Calculated properties

crystal  space group  system  functional  remark  result
HgSnSTe  Amm2  -  LDA  -  DOS within ~0.2 eV of EF 0.283 states/eV per atom; mean carrier speed at the Fermi energy 7.039 10⁵ m/s
IrZn  No. 194  on the lattice of IrSn  PBEsol  doubtful  DOS within ~0.2 eV of EF 1.400 states/eV per atom; mean carrier speed at the Fermi energy 3.051 10⁵ m/s
Pb3Si  No. 160  -  PBE  -  DOS within ~0.2 eV of EF 0.297 states/eV per atom; mean carrier speed at the Fermi energy 5.559 10⁵ m/s
ZrTiNbN3  No. 44  -  LDA  -  DOS within ~0.2 eV of EF 0.404 states/eV per atom
InScPI  No. 99  at 3 GPa  optB88-vdW  -  DOS within ~0.2 eV of EF 0.226 states/eV per atom; mean carrier speed at the Fermi energy 3.479 10⁵ m/s
NbGe2  No. 139  -  LDA  -  DOS within ~0.2 eV of EF 0.308 states/eV per atom; mean carrier speed at the Fermi energy 6.935 10⁵ m/s
antiperovskite Cr3GaN  -  +2% biaxial strain in the (001) plane, other dimensions held  SCAN  -  DOS within ~0.2 eV of EF 0.907 states/eV per atom
Ta6CN2  P312  -0.8% biaxial strain in the (10-10) plane  BLYP  -  DOS within ~0.2 eV of EF 0.314 states/eV per atom; strain energy Es 2.734 meV/atom; mean in-plane stress σ∥ (positive = tensile) -4.010 GPa
hcp Cu  -  +1.6% biaxial strain in the (0001) plane, other dimensions held  r2SCAN+rVV10  -  DOS within ~0.2 eV of EF 0.308 states/eV per atom; mean carrier speed at the Fermi energy 10.43 10⁵ m/s; strain energy Es 6.048 meV/atom; mean in-plane stress σ∥ (positive = tensile) 5.797 GPa
Ti2GeSi  No. 123  -  r²SCAN  -  DOS within ~0.2 eV of EF 0.559 states/eV per atom; mean carrier speed at the Fermi energy 3.926 10⁵ m/s
orthorhombic NiSi  No. 62  -1% uniaxial strain along [001]  PBEsol  -  DOS within ~0.2 eV of EF 0.277 states/eV per atom
IrNiGe  No. 194  -  r²SCAN  -  DOS within ~0.2 eV of EF 0.519 states/eV per atom
Ba2PbSnO6  No. 123  -1% biaxial strain in the (001) plane  PBE  doubtful  DOS within ~0.2 eV of EF 0.044 states/eV per atom
Sn3Ge2  No. 127  -  PBEsol  doubtful  DOS within ~0.2 eV of EF 0.524 states/eV per atom
WMoIrAg  No. 25  -  LAK  -  DOS within ~0.2 eV of EF 0.618 states/eV per atom; mean carrier speed at the Fermi energy 4.250 10⁵ m/s
TaSe4  P4/mcc  -  PBEsol  -  DOS within ~0.2 eV of EF 0.252 states/eV per atom; G_Hill 36.91 GPa; aggregate Young's modulus Y (VRH) 90.57 GPa; second-order elastic constant C11 121.8 GPa; second-order elastic constant C12 29.46 GPa; second-order elastic constant C13 13.90 GPa
Mn2P2S3Te3  -  2D form, +1% biaxial strain in its plane  PW91  -  DOS within ~0.2 eV of EF 0.348 states/eV per atom; degree of spin polarisation around EF 49.37 %; largest single-site spin moment (m_max) 4.069 μ_B
CaPb2Bi2  P-3m1  -  LDA  -  DOS within ~0.2 eV of EF 0.431 states/eV per atom
PbCdS2  No. 8  -  LDA  -  DOS within ~0.2 eV of EF 0.081 states/eV per atom
VNbO4  I-4m2  -  LDA  -  DOS within ~0.2 eV of EF 0.620 states/eV per atom; degree of spin polarisation around EF 89.24 %; largest single-site spin moment (m_max) 1.528 μ_B
Co2PtNi  No. 65  -  r²SCAN  -  DOS within ~0.2 eV of EF 0.760 states/eV per atom; mean carrier speed at the Fermi energy 4.037 10⁵ m/s; degree of spin polarisation around EF -62.53 %; largest single-site spin moment (m_max) 2.043 μ_B
TaSiC2  No. 156  -  LDA  -  DOS within ~0.2 eV of EF 0.227 states/eV per atom
AuBSi  No. 194  on the lattice of AgBSi  PBEsol  -  DOS within ~0.2 eV of EF 0.178 states/eV per atom
ZrW2MoN4  No. 156  +3% uniaxial strain along [11-20]  r²SCAN  -  DOS within ~0.2 eV of EF 0.375 states/eV per atom; strain energy Es 12.65 meV/atom; uniaxial normal stress (compression negative) 12.53 GPa
B2 MnNi  No. 221  on the lattice of MnZn  r²SCAN  -  DOS within ~0.2 eV of EF 0.348 states/eV per atom; mean carrier speed at the Fermi energy 6.242 10⁵ m/s; degree of spin polarisation around EF -6.45 %; largest single-site spin moment (m_max) 3.981 μ_B
ReVAsP  No. 156  at 1.5 GPa  LDA  -  DOS within ~0.2 eV of EF 0.624 states/eV per atom; mean carrier speed at the Fermi energy 3.827 10⁵ m/s
Zr3Ag3Zn2  Pmm2  -  PBEsol  -  DOS within ~0.2 eV of EF 0.561 states/eV per atom
CSi7  No. 6  -1.5% uniaxial strain along [100]  PBEsol  -  DOS within ~0.2 eV of EF 0.084 states/eV per atom
Pb2SiC  No. 8  -  LDA  doubtful  DOS within ~0.2 eV of EF 0.275 states/eV per atom
TaTiC2  No. 166  -  LAK  -  DOS within ~0.2 eV of EF 0.283 states/eV per atom; mean carrier speed at the Fermi energy 7.225 10⁵ m/s
CdTi4P4S  No. 139  -  PW91  -  DOS within ~0.2 eV of EF 0.765 states/eV per atom
Ti3Nb2CN4  No. 160  +2% uniaxial strain along [0001], other dimensions held  PBE  -  DOS within ~0.2 eV of EF 0.358 states/eV per atom